DFT results

At the detailed balance with unit sticking on RPBE//rev-vdW-DF2 level, cyclo[C(CHCH3)CHCHCHCH](ads) on Mo(110) (remark: the same calculation in rev-vdW-DF2 missed its lab check on binding energies) shows a log10 of the desorption rate constant in s⁻¹ at 200 °C of -0.7, a log10 of the desorption rate constant in s⁻¹ at 300 °C of 2.7 and a log10 of the desorption rate constant in s⁻¹ at 400 °C of 5.0.